DFT results

Sb-doped polar orthorhombic Hf$_{0.5}$Zr$_{0.5}$O$_{2}$ (Pca2₁) with Sb on 12.5% of cation sites and charge-compensating vacancies on 3.12% of O sites, σ = 0, single SQS configuration, Hf$_{14}$Zr$_{14}$Sb$_{4}$O$_{62}$ by DFT-LDA (remark: not checked against measurements) -> direction-averaged optical permittivity 5.59
bare (110) face of GaP, surface P atom (bonded to 3 Ga; level with the surface's top heavy atom; one of 6 alike) by r2SCAN ΔSCF on r2SCAN+rVV10 geometries -> P 2p3/2 core-electron binding energy (CEBE) relative to vacuum after calibration to a single measured line 133.49 eV, P 2p3/2 relative binding energy (substrate line set to zero) -0.28 eV, P 2p3/2 initial-state shift vs. the substrate line -0.40 eV, core-hole screening contribution to the P 2p3/2 BE shift relative to the substrate signal 0.12 eV
surface reaction Al(N(CH$_{3}$)$_{2}$)_ads → Al_ads + N(CH$_{3}$)$_{2}$_ads on Al/Rh-terminated RhAl(110) by harmonic transition-state theory on r2SCAN+rVV10//rev-vdW-DF2 (remark: the same calculation in rev-vdW-DF2 missed its lab check on barriers) -> log₁₀ of the forward rate constant k$_{f}$ (s⁻¹) at 200 °C -1.6, log₁₀ of the forward rate constant k$_{f}$ (s⁻¹) at 300 °C 0.7, log₁₀ of the forward rate constant k$_{f}$ (s⁻¹) at 400 °C 2.3, common logarithm of the rate constant of the back reaction in s⁻¹ per site, at 300 °C and unit coverages 9.6
amorphous SiO$_{2}$ film surface with an areal OH density of 4.1/nm², reaction [C2H3O2]* + MoOCl4 → Cl* + [C2H3O2]MoOCl3 at a full inhibitor layer of acetic acid (bound by AcOH + OH* → C2H3O2* + H2O; 3.4 per nm²), surface cell area 1.45 nm², p = 10 Pa by transition-state theory on HSE06-D3(BJ)//r2SCAN+rVV10 (remark: not checked against measurements; an unconfirmed saddle; one patch of a glass that a learned potential made; the slab has a lower form; with estimated vibrations) -> log10 of the net rate per site in s⁻¹ at 250 °C, ignoring competing reactions -9.3, log10 of the net rate per site in s⁻¹ at 400 °C, ignoring competing reactions -7.5, log10 of the net rate per site in s⁻¹ at 550 °C, ignoring competing reactions -6.3
Ru(0001) substrate with a pseudomorphic Os coating, 3 atomic layers by r2SCAN+rVV10 -> work function, φ 5.46 eV, nearest-neighbor distance from the first layer to substrate Ru 2.67 Å, Bader charge q per atom, first atomic layer -0.04 e, surface-layer spin moment per atom, magnitude, from Hirshfeld analysis 0.00 μ_B, top-layer ε$_{d}$ relative to E$_{F}$ -1.81 eV
CoCp2 adsorbed on β-Si3N4(0001) with 6.0 NH2 and 6.0 NH per nm², intact molecule, surface coverage 0.67 nm^-2 by r2SCAN+rVV10 -> Q$_{Bader}$(adsorbate), net -0.02 e, shift in the local vacuum level above the surface upon adsorption 0.05 eV, absolute value of the Hirshfeld magnetic moment on the adsorbate 1.00 μ_B
H-transfer step from adsorbed CCHCH$_{2}$CC to the Ru(0001) surface, CCHCH$_{2}$CC* → CCHCHCC* + H* by rev-vdW-DF2 (remark: this method missed its lab check) -> forward barrier E$_{a}$,fwd, referenced to the adsorbed reactant 0.80 eV
hydrolytic cleavage of the Si–H bond in SiF$_{3}$-H in liquid water, neat H₂O, associative path, 3 added explicit H₂O by r2SCAN-D4/SMD//B3LYP-D4 (remark: this method missed its lab check; the change with temperature is unreliable) -> log10(k$_{Eyring}$/s⁻¹) per bond at 80 °C in pure water 5.6, log10(k$_{Eyring}$/s⁻¹) per bond at 160 °C in pure water 5.5